compound  symmetry  functional  remark  difference in adsorption energy (H minus CO) at the r2SCAN level [eV]
BaPtSi3  I4mm  r²SCAN  +0.96 eV on another face  0.57
Er2Os  #62  r²SCAN  +1.58 eV and +2.50 eV on other faces  2.00